We ran PBEsol on Cd at the Cu position (Cd_Cu) in tetragonal intermetallic AgCu (P4/nmm, #129) (x_Cd = 6.25%) (remark: doubtful: the k-mesh, or the interpolation on it, may be too coarse) and found that its electronic density of states near the Fermi level (within about 0.4 eV) is 0.285 states/eV per atom.

We ran PBEsol on a neutral vacant Si site (Va_Si) (next to 1 Mo, 2 Nb, 9 Si and 2 Ti) in orthorhombic titanium niobium molybdenum silicide (TiNb₂MoSi₈) (C222, #21) (calculated in a cell of 24 atoms) and found that its electronic density of states near the Fermi level (within about 0.4 eV) is 0.380 states/eV per atom.

We ran vdW-DF-C09 on a neutral W-on-Te antisite (site 5 of 6) in a sheet of WMo3Se2Te6 (24-atom cell) and found that its electronic density of states near the Fermi level (within about 0.4 eV) is 0.328 states/eV per atom.

We ran AM05 on a neutral vacant O site (Va_O) in infinite-layer CaCuO₂ (calculated in a cell of 32 atoms) and found that its electronic density of states near the Fermi level (within about 0.4 eV) is 0.185 states/eV per atom.

When neutral H at an interstitial site (Hᵢ) in hexagonal tungsten molybdenum nitride (WMoN₂) (P6₃/mmc, #194) (calculated in a cell of 32 atoms) is calculated with AM05, the electronic density of states near the Fermi level (within about 0.4 eV) is 0.396 states/eV per atom.

When a neutral Cu-on-S antisite (Cu_S) (next to 3 Cu) in hexagonal sodium copper titanium sulfide (Na₂CuTiS₄) (P-6m2, #187) (calculated in a cell of 32 atoms) is calculated with PBEsol, the electronic density of states near the Fermi level (within about 0.4 eV) is 0.479 states/eV per atom.

When a neutral Ge-on-Si antisite (Ge_Si) (4-fold site) in rhombohedral Si₂CGe (R3m, #160) (calculated in a cell of 28 atoms) is calculated with RPBE, the electronic density of states near the Fermi level (within about 0.4 eV) is 0.254 states/eV per atom.

We ran r2SCAN+D3(BJ) on Sn substituting for Al (next to 6 Al and 6 Cu) in η2-AlCu (C2/m) (20% Sn) and found that its electronic density of states near the Fermi level (within about 0.4 eV) is 0.226 states/eV per atom.

We ran AM05 on Hf at the Ti position (Hf_Ti) in cubic titanium(IV) carbide (1 out of 16) and found that its electronic density of states near the Fermi level (within about 0.4 eV) is 0.155 states/eV per atom.

When rhombohedral Sn₂SiC (R3m, #160) is calculated with SCAN, the electronic density of states near the Fermi level (within about 0.4 eV) is 0.177 states/eV per atom.

We ran PBEsol on trigonal intermetallic Y₆Fe₃Cu (P-3, #147) (remark: doubtful) and found that its electronic density of states near the Fermi level (within about 0.4 eV) is 1.122 states/eV per atom and its spin polarization near the Fermi level is -29.72 %.

When monoclinic niobium tungsten vanadium oxide (Nb₂WVO₈) (P2/m, #10) is calculated with PBEsol (remark: doubtful: the cell's symmetry or starting geometry may have kept it from a lower structure), the electronic density of states near the Fermi level (within about 0.4 eV) is 0.482 states/eV per atom, the spin polarization near the Fermi level is 26.39 % and the maximum local spin moment is 1.289 Bohr magnetons.

We ran PBEsol on a neutral Co-on-Al antisite (Co_Al) in cubic intermetallic TiCo₄Al (F-43m, #216) (calculated in a cell of 24 atoms) and found that its electronic density of states near the Fermi level (within about 0.4 eV) is 1.286 states/eV per atom, its spin polarization near the Fermi level is -41.18 %, its net spin magnetic moment per cell is 12.18 Bohr magnetons and its maximum local spin moment is 1.331 Bohr magnetons.

We ran PBE on C at the O position (C_O) (next to 1 Li and 2 Os) in rhombohedral lithium osmium silver oxide (LiOs₂AgO₆) (R32, #155) (1 out of 24) and found that its electronic density of states near the Fermi level (within about 0.4 eV) is 0.547 states/eV per atom.

We ran WC on P substituting for Si (next to 4 C) in SiC (Pmma) (1 in 16) and found that its electronic density of states near the Fermi level (within about 0.4 eV) is 0.199 states/eV per atom.

We ran PBEsol on Ta substituting for Sc (site 2 of 2) in Sc6CdIn (P-6m2) (1 in 18) (remark: doubtful: the average over energy may be far from the value at the Fermi level itself, and can even change the other way) and found that its electronic density of states near the Fermi level (within about 0.4 eV) is 1.317 states/eV per atom.